Calculated properties

| compound | system | functional | remark | lower limit of the base-10 logarithm of the rate of uptake on Mo(110) relative to that on hydroxylated Si3N4 at 250 °C | lower limit of the base-10 logarithm of the rate of uptake on Mo(110) relative to that on hydroxylated Si3N4 at 400 °C | lower limit of the base-10 logarithm of the rate of uptake on Mo(110) relative to that on hydroxylated Si3N4 at 550 °C | upper limit of lg of the ratio of uptake rates, Mo(110) over hydroxylated Si3N4, at 250 °C | upper limit of lg of the ratio of uptake rates, Mo(110) over hydroxylated Si3N4, at 400 °C | upper limit of lg of the ratio of uptake rates, Mo(110) over hydroxylated Si3N4, at 550 °C |
|---|---|---|---|---|---|---|---|---|---|
| uncovered Mo(110) compared with OH/NH-terminated β-Si3N4(0001) (6.0 and 6.0 per nm² respectively) | initial uptake of MoCl5 after the inhibitor 3-hexyne (100 Pa; a full layer wherever it stays), partial pressure of the precursor: 10 Pa | transition-state theory on rev-vdW-DF2//r²SCAN+rVV10 (no better than guessing on published processes) | this method missed its lab check on sticking probabilities; first steps on ideal surfaces, not a film's selectivity; the limits are for a further step that takes 1 s or no time; the slab has a lower form; this approach missed its lab check on selectivity; uptake on Mo(110) is rough; uptake on hydroxylated Si3N4 may be too high | 3.5 | -0.3 | -2.8 | 6.3 | 5.2 | 4.3 |